| Compound | Case | Theory | Remark | Result |
|---|---|---|---|---|
| Pca2₁ Hf0.5Zr0.5O2 with 3.12% Mg on cation sites, compensated by vacancies on 1.56% of O sites | (001) film at +1% biaxial strain, one quasi-random Zr16Hf15MgO63 cell, single domain, axis 1 the long one and 3 along the polarization as counted from fluorite | LDA | not checked against measurements | stiffness tensor element c11 356 GPa; stiffness tensor element c22 383 GPa; stiffness tensor element c33 369 GPa; stiffness tensor element c23 125 GPa; stiffness tensor element c13 114 GPa; stiffness tensor element c12 134 GPa |
| wurtzite AlN co-doped with Zn (16.7% of cation sites) and Hf (16.7% of cation sites) | (0001) film at -2% biaxial strain, one quasi-random Al32Zn8Hf8N48 cell, single domain | LDA | not checked against measurements | stiffness tensor element c11 334 GPa; stiffness tensor element c12 164 GPa; stiffness tensor element c13 134 GPa; stiffness tensor element c33 305 GPa; stiffness tensor element c44 79 GPa |
| Pca2₁ HfO2 with 6.25% Sr on cation sites, compensated by vacancies on 3.12% of O sites | (111) film at -2% biaxial strain, one quasi-random Hf30Sr2O62 cell, single domain, axis 1 the long one and 3 along the polarization as counted from fluorite | LDA | not checked against measurements | stiffness tensor element c11 408 GPa; stiffness tensor element c22 380 GPa; stiffness tensor element c33 373 GPa; stiffness tensor element c23 133 GPa; stiffness tensor element c13 148 GPa; stiffness tensor element c12 176 GPa |
| Sc-doped wurtzite GaN with Sc on 33.3% of cation sites | (0001) film at -2% biaxial strain, one quasi-random Ga32Sc16N48 cell, single domain | r2SCAN+rVV10 | not checked against measurements | stiffness tensor element c11 304 GPa; stiffness tensor element c12 157 GPa; stiffness tensor element c13 132 GPa; stiffness tensor element c33 285 GPa; stiffness tensor element c44 66 GPa |
| wurtzite AlN with In on 33.3% of the cation sites | (0001) film at -2% biaxial strain, one quasi-random Al32In16N48 cell, single domain | PBEsol | not checked against measurements | stiffness tensor element c11 333 GPa; stiffness tensor element c12 148 GPa; stiffness tensor element c13 107 GPa; stiffness tensor element c33 359 GPa; stiffness tensor element c44 76 GPa |
| wurtzite Al0.67Sc0.33N with Si on 6.25% of the cation sites and compensating vacancies on 2.08% of the cation sites | stress-free, one quasi-random Al28Sc16Si3N48 cell, single domain | PBEsol | not checked against measurements | stiffness tensor element c11 287 GPa; stiffness tensor element c12 141 GPa; stiffness tensor element c13 122 GPa; stiffness tensor element c33 181 GPa; stiffness tensor element c44 88 GPa |
| wz-AlN with Hf and compensating vacancies on 6.25% and 2.08% of the cation lattice sites, respectively | (0001) film at +1% biaxial strain, one quasi-random Al44Hf3N48 cell, single domain | PBEsol | not checked against measurements | stiffness tensor element c11 329 GPa; stiffness tensor element c12 123 GPa; stiffness tensor element c13 108 GPa; stiffness tensor element c33 268 GPa; stiffness tensor element c44 106 GPa |
| Mg-doped wurtzite ZnO with Mg on 33.3% of cation sites | (0001) film at -3% biaxial strain, one quasi-random Zn32Mg16O48 cell, single domain | r2SCAN | not checked against measurements | stiffness tensor element c11 217 GPa; stiffness tensor element c12 133 GPa; stiffness tensor element c13 115 GPa; stiffness tensor element c33 264 GPa; stiffness tensor element c44 34 GPa |